## Ni9Si2Sb (space group P4/mmm)
rVV10 results
average DOS within approximately ±0.4 eV of the Fermi level: 0.662 states/eV per atom
VRH shear modulus G: 84.74 GPa
modulus of elasticity (Hill average): 221.1 GPa
elastic stiffness constant C11: 280.6 GPa
elastic stiffness constant C12: 141.2 GPa
elastic stiffness constant C13: 145.3 GPa

## ScAsTe (space group Pnma), (010) surface, 7.8 Å film
MS1 results
remark: doubtful: it includes the strain energy of another functional's geometry
surface energy σ: 0.9 J m-2

## intermetallic Ti₂VPt (space group Ama2, #40)
r²SCAN+rVV10 results
volume: 15 Å^3/atom

## intermetallic PtAuAg₂(112̄0) surface (space group P6̄m2, #187), 8.4 Å thick layer
MS-PBEl results
average DOS within approximately ±0.2 eV of the Fermi level: 0.528 states/eV per atom

## intermetallic Ba₄SrAu₅ (space group P4/mmm, #123), Cd at the Au position (Cd_{Au}) (site 1 of 3), Cd doping level: 20%
DFT (PBEsol) results
average DOS within approximately ±0.4 eV of the Fermi level: 0.730 states/eV per atom

## BeZnS2 (space group I-42d), (110) surface, 5.4 Å film
HSE06 hybrid DFT results
surface energy σ: 0.6 J m-2

## magnesium zinc sulfide (MgZn₂S₃) (space group Cmc2₁, #36), neutral Zn vacancy (V_{Zn}), 48-atom supercell
rVV10 results
remark: doubtful: the moment doesn't fit the electron count, so bands are partly filled on this k-mesh
net spin magnetization integrated over the cell: 1.634 μB
largest atomic spin magnetic moment: 0.194 μB

## FeTeO₃F(001) surface (space group P2₁/c, #14), 6.2 Å thick layer
HSE06 hybrid DFT results
remark: not the ground state
EA: 3.6 eV

## barium strontium germanide (Ba₂SrGe₆) (space group Immm, #71)
r2SCAN meta-GGA results
volume: 31 Å^3/atom

## intermetallic Co₂Al₃Ga (space group Pn3̄m, #224)
PET-OMat-S (machine-learned potential) results
VRH shear modulus G: 41.38 GPa
modulus of elasticity (Hill average): 111.0 GPa
largest normal-mode wavenumber at the simulation cell's Brillouin-zone center: 322.2 1/cm
ΔH_mix relative to CoAl₂ (Fm3̄m) and CoGa₂ (Fm3̄m): -6.388 meV atom⁻¹
Poisson's ratio νH in the Hill approximation: 0.341
longitudinal wave speed cL in a polycrystal: 5.899 km/s

## La6Ag6BiSb5 (space group P-62m), close pair
r2SCAN meta-GGA results
pair interaction energy (negative = attractive): -0.007 eV

## RhClI₂ (space group C2/m, #12)
PBEsol+DMFT results
largest paramagnetic-state d-shell local moment at long times: 0.021 μB
max. d-shell μ_inst: 1.134 μB

## SrRh2Ga2 (space group P4/nmm)
MACE-MPA-0 (machine-learned potential) results
frequency of the lowest Γ-point optical mode (negative values denote imaginary frequencies): 54.22 1/cm

## Sr2AuCu (space group P21/m), (010) surface, 8.9 Å film
vdW-DF results
electron work function: 2.1 eV

## copper gallium aluminum telluride (CuGa₄AlTe₈) (space group P4̄2m, #111)
DFT-LDA results
calculated largest eigenvalue gap in the neighborhood of the Fermi level: 0.228 eV
calculated E_LUMO − E_HOMO: 0.228 eV

## ZrW₂Cr₂MoN₆ (space group P312, #149)
PBEsol+DMFT results
largest paramagnetic-state d-shell local moment at long times: 0.492 μB
max. d-shell μ_inst: 1.906 μB
quasiparticle mass enhancement factor m*/mb: 1.305

## Hf₄TeSe₃H₄I₄ (space group R3m, #160)
MACE-MPA-0+D3(BJ) (machine-learned potential) results
volume: 21 Å^3/atom

## Ga3AlAsSb3 (space group P1), neutral Ga vacancy (site 1 of 3), 32-atom cell, from the pure elements
DFT (PBEsol) results
remark: doubtful
defect formation enthalpy ΔHf: 2.3 eV

## PdZn3 (space group I4/mmm), (100) surface, 7.4 Å film
optB88-vdW results
remark: doubtful: it includes the strain energy of another functional's geometry
surface energy σ: 1.3 J m-2

## intermetallic RuPt(110) surface (space group P4/mmm, #123), 7.6 Å thick layer
WC+SOC results
average DOS within approximately ±0.2 eV of the Fermi level: 1.517 states/eV per atom

## intermetallic TaWMo₂ (space group Imm2, #44)
EAM (force field) results
bulk modulus K: 256 GPa

## ZrSSe (space group P2/m, #10)
r²SCAN+rVV10 results
harmonic average of the effective mass of holes over crystal directions: 0.640 m_e

## C3N (space group Cmmm), neutral C vacancy (site 1 of 2), 32-atom cell
DFT-LDA results
remark: doubtful: the moment doesn't fit the electron count, so bands are partly filled on this k-mesh
net spin magnetization integrated over the cell: 1.517 μB
largest atomic spin magnetic moment: 0.658 μB

## Sc₁₅Mo₃N₁₇F (space group P1, #1)
r2SCAN meta-GGA results
average DOS within approximately ±0.4 eV of the Fermi level: 0.325 states/eV per atom